We ran DFT-PBEsol on the band of the antisymmetric N-H stretch of NH2 bonded to Si (3 modes per cell) at the reacting site before the step N-H* + SiMe3(NMe2) → N-SiMe3* + HNMe2 on Si(100)-(2×1), with one NH2 and one H on each dimer, and every NH2 on the same side of the row (1.2 nm² cell) (remark: not checked against measurements) and found that its infrared intensity (per cell, field normal to the surface) is 3.1 km/mol.
We ran DFT-PBEsol on the band of the Hf-N stretch of N bonded to two C and Hf (mixed with the torsion of CH3 bonded to N; one mode per cell) at the reacting site after the step N-H* + HfCp(NMe2)3 → N-Hf(C5H5)(NMe2)2* + HNMe2 on β-Si3N4(0001) with 6.0 NH2 and 6.0 NH per nm² (1.5 nm² cell) (remark: not checked against measurements; the product may have lower forms; less sure, as it couples to atoms that were held; rough, from few k-points) and found that its infrared intensity (per cell, summed over both in-plane directions) is 7.6 km/mol.
We ran rev-vdW-DF2 on the band of the wag of CH2 bonded to C and Si (one mode per cell) at the reacting site after the step O-H* + Si(nPr)Cl3 → O-Si(nPr)Cl2* + HCl on α-cristobalite SiO2(101) with 4.9 single silanols per nm² (1.6 nm² cell) (remark: not checked against measurements; the product may have lower forms) and found that its infrared intensity (per cell, field normal to the surface) is 3.0 km/mol.